First-principles data

## LiLa₃SnS₇ in No. 173
r2SCAN results
formation energy: -1.9 eV per atom